Rh4InSn6 intermetallic (#121)
functional: MS1
density of states within about 0.4 eV of the Fermi level: 0.364 states/eV per atom

TiMnFePt intermetallic (#216), (110) slab, 4.2 Å thick film
functional: optPBE-vdW
remark: doubtful
net moment: 0.7 μB/atom

UAs (Fm-3m), neutral U vacancy, 32-atom cell, As-rich
functional: DFT (PBEsol)
defect formation energy: 1.2 eV

SrCaMg4Al4N8 (P1)
functional: DFT-LDA
mean electron mass: 0.30 m_e